DFT results

- MgO, scandium dopant on a magnesium site neighboring a scandium dopant on a magnesium site, charge 0, spin 1, about D2h symmetry, nucleus: Mg with 6 O at 2.08 to 2.15 Å, 2.95 Å from the atom with the most spin, mean of 4 alike: HSE06 hybrid DFT (remark: the isotropic part lacks core polarization) ²⁵Mg isotropic hyperfine coupling constant -0.09 MHz, ²⁵Mg axial hyperfine parameter b (A∥ = a + 2b) -0.24 MHz